{"compound": "gas-phase dissociation Mg(NMe2)2 → Mg(NMe2) + NMe2", "method": "CCSD(T)//ωB97X-D3(BJ)", "remark": "not checked against measurements", "bond dissociation energy at 0 K [eV]": 2.96}